Calculations on monoclinic ordered Sb<sub>2</sub>Se<sub>1.25</sub>S<sub>1.75</sub> (Pm) with PBE+D3(BJ) yield a mean distance from Se to its 2 nearest neighbours of 2.739 Å.
Calculations on triclinic TeSe<sub>5</sub> (P1) with GGA-PBEsol yield a mean distance from Se to its 2 nearest neighbours of 2.498 Å.
With GGA-PBE, we obtain for triclinic TeSe<sub>8</sub> (P1) a mean distance from Se to its 2 nearest neighbours of 2.438 Å.